Computed values

Task: estimate the r²SCAN result for orthorhombic S2Si (space group Pna21) (+1.5% (001) biaxial strain, out-of-plane dimension fixed).
Answer: lowest optical phonon frequency at Γ (imaginary shown as negative) 91.47 cm⁻¹

Task: estimate the r²SCAN result for Ni6SnAs (space group P4/mmm).
Answer: ΔH_f -0.13 eV atom⁻¹

Task: estimate the r²SCAN+D3(BJ) result for trigonal F6PdRb2 (space group P-3m1) (at a pressure of 5 GPa).
Answer: lowest optical phonon frequency at Γ (imaginary shown as negative) 105.9 cm⁻¹, average electronic part of the relative permittivity 2.675, isotropically averaged refractive index n(λ → ∞) 1.635 and signed birefringence (n_ε − n_ω) -0.044

Task: estimate the SCAN+rVV10 result for orthorhombic Cl2O2W (space group Pmc21).
Answer: volume per atom 23.3 Å3/atom

Task: estimate the r²SCAN result for monoclinic AsCaP (space group P21/m).
Answer: theoretical VBM–CBM gap 0.00 eV

Q: What does SG4 give for orthorhombic Ag2GeHgSe2Te2 (space group Fmm2) (-1.5% uniaxial deformation along [100]) (remark: without LO-TO splitting)?
A: The maximum zone-center phonon frequency (no LO-TO splitting) is 243 cm⁻¹.

Task: estimate the LDA result for ZnTl2SnAs4 (space group I-42m).
Answer: volume per atom 26.5 Å3/atom

Q: What does r²SCAN+SOC give for TiIr2Sn (space group I4/mmm)?
A: The volume per atom is 15.7 Å3/atom.